Computed values

Compound, System, Method, Remark, Local s spin magnetization inside the PAW sphere [electrons], p-projected spin density integrated over the atomic PAW sphere [electrons]
amorphous InGaZnO4 of low density (4.75 g/cm³), "O atom (neighbours Ga at 1.79 Å (which has 3 O), Zn at 1.87 Å (3 O), In at 2.18 Å (5 O); 3.29 Å from the defect) at an O vacancy (charge +1; the missing O was bonded to 2 In and 1 Ga; nearest metals In at 1.6 Å, Ga at 1.9 Å, Zn at 2.5 Å, In at 2.8 Å and Ga at 3.0 Å)", LAK on r2SCAN geometries, a learned potential made the glass; this form is never the stable one in HSE06, 0.003, 0.059